1. 5-coordinated surface site of ScF$_3$ (100), reaction Sc(PEt3)* + 3 F* → Sc vacancy + ScF3(PEt3)(g) at a top Sc atom (originally bonded to 5 F), 1.62 nm² surface cell: HSE06-D3(BJ)//r2SCAN+rVV10 (remark: not checked against measurements; includes a rearrangement of the surface; the vacancy's form may be peculiar to r2SCAN+rVV10) desorption energy of the etch product 6.23 eV
2. α-AlF3(01-12) at its sixfold site, reaction Al(OiPr)* + 2 F* → Al vacancy + AlF2(OiPr)(g) at a top Al atom (originally bonded to 6 F), 1.92 nm² cell: RPBE//r2SCAN+rVV10 (remark: not checked against measurements) desorption energy of the etch product 3.07 eV
3. ($\bar{1}$11) surface of β-ZrF$_4$, reaction ZrI3* + F* → Zr vacancy + ZrFI3(g) at a top Zr atom (originally bonded to 6 F), 1.80 nm² surface cell: RPBE//r2SCAN+rVV10 (remark: not checked against measurements) desorption energy of the etch product -0.88 eV
4. (111) surface of β-PbF$_2$, reaction Pb(NMe2)* + F* → Pb vacancy + PbF(NMe2)(g) at a top Pb atom (originally bonded to 7 F), 1.35 nm² surface cell: r2SCAN+rVV10 (remark: not checked against measurements; may include a rearrangement of the surface; the vacancy's form may be peculiar to r2SCAN+rVV10) desorption energy of the etch product 2.04 eV
5. fluorinated monoclinic ZrO2(-111), with 18.0 F per nm², reaction Zr(CO)* + 4 F* → Zr vacancy + ZrF4(CO)(g) at a top Zr atom (originally bonded to 6 F; already out on the surface, 6.4 Å from its lattice site), in a rebuilt form of the surface, 1.33 nm² cell: r2SCAN+rVV10 (remark: not checked against measurements; a state may be metastable; the surface has many rebuilt forms, and lower ones may exist; the surface is metastable, as it has a lower form) desorption energy of the etch product 2.77 eV
6. MgF2(110), reaction Mg(OCH3)2* → Mg vacancy + Mg(OCH3)2(g) at a top Mg atom (originally bonded to 5 F), 1.58 nm² cell: RPBE//r2SCAN+rVV10 (remark: not checked against measurements; a state may be metastable) desorption energy of the etch product 3.84 eV
7. GaF$_3$(01$\bar{1}$2) with a single GaF$_3$ unit added, reaction Ga(PMe3)2* + 3 F* → GaF3(PMe3)2(g) at the added Ga atom (originally bonded to 6 F), 2.01 nm² surface cell: rev-vdW-DF2//r2SCAN+rVV10 (remark: not checked against measurements; a state may be metastable) desorption energy of the etch product 3.32 eV
8. InF$_3$ surface with (01$\bar{1}$2) orientation, reaction In(tfac)3* → In vacancy + In(tfac)3(g) (tfac = trifluoroacetylacetonate) at a top In atom (originally bonded to 6 F), 1.17 nm² surface cell: ωB97M-V//r2SCAN+rVV10 (remark: not checked against measurements; a state may be metastable; crowded by its periodic images) desorption energy of the etch product 2.71 eV
9. CoCl$_2$(10$\bar{1}$4) with a single CoCl$_2$ unit added, reaction Co(DME)* + 2 Cl* → CoCl2(DME)(g) (DME = 1,2-dimethoxyethane) at the added Co atom (originally bonded to 4 Cl), 1.49 nm² surface cell: RPBE//r2SCAN+rVV10 (remark: not checked against measurements; its electronic state is in doubt) desorption energy of the etch product -0.04 eV
10. ZnF$_2$(110) with a single ZnF$_2$ unit added, reaction Zn(Me2amd)2* → Zn(Me2amd)2(g) (Me2amd = N,N'-dimethylacetamidinate) at the added Zn atom (originally bonded to 5 F), 1.65 nm² surface cell: rev-vdW-DF2//r2SCAN+rVV10 (remark: not checked against measurements) desorption energy of the etch product 2.72 eV
11. CoF$_2$ surface with (110) orientation, reaction Co(acac)* + F* → Co vacancy + CoF(acac)(g) at a top Co atom (originally bonded to 5 F), 1.25 nm² surface cell: RPBE//r2SCAN+rVV10 (remark: not checked against measurements; its electronic state is in doubt) desorption energy of the etch product 1.09 eV
12. Ni(111) with one atom added on the surface, reaction Ni(PF3)* → Ni(PF3)(g) at the added Ni atom (originally bonded to 3 Ni), 1.30 nm² surface cell: r2SCAN+rVV10 (remark: not checked against measurements; a state may be metastable) desorption energy of the etch product 3.45 eV
13. amorphous SiO$_2$ with 1.4 free OH groups per square nanometre, reaction Si(CF3COO)4* + 4 H* (on O) → Si vacancy holding 4 H + Si(CF3COO)4(g) at a top Si atom (originally bonded to 4 O), 1.45 nm² surface cell: RPBE//r2SCAN+rVV10 (remark: not checked against measurements; a state is an ion pair, not a neutral adsorbed molecule; a state may be metastable; another Si also takes a fifth neighbour, which the equation doesn't show; crowded by its periodic images; one patch of a glass that a learned potential made; the site is in a strained three-membered ring; the surface is metastable, as it has a lower form) desorption energy of the etch product -0.18 eV
14. (100) surface of β-ZrF$_4$, reaction Zr(tfac)3* + F* → Zr vacancy + ZrF(tfac)3(g) (tfac = trifluoroacetylacetonate) at a top Zr atom (originally bonded to 6 F), 1.54 nm² surface cell: RPBE//r2SCAN+rVV10 (remark: not checked against measurements; a state may be metastable; crowded by its periodic images) desorption energy of the etch product -2.14 eV
15. LaF$_3$ surface with (0001) orientation, reaction La(OH)2* + F* → La vacancy + LaF(OH)2(g) at a top La atom (originally bonded to 9 F), 1.33 nm² surface cell: HSE06-D3(BJ)//r2SCAN+rVV10 (remark: not checked against measurements) desorption energy of the etch product 6.11 eV
16. LaCl$_3$ surface with (10$\bar{1}$0) orientation, reaction La(acnac)3* → La vacancy + La(acnac)3(g) (acnac = 4-iminopent-2-en-2-olate) at a top La atom (originally bonded to 8 Cl), 1.96 nm² surface cell: rev-vdW-DF2//r2SCAN+rVV10 (remark: not checked against measurements; a state may be metastable) desorption energy of the etch product 4.07 eV